DFT results

Compound; Space group; Functional; Remark; Magnetic moment per atom [μB/atom]
Mo8Eu4BaCs3O32; F222; DFT (r2SCAN); the magnetic order is undecided; 0.52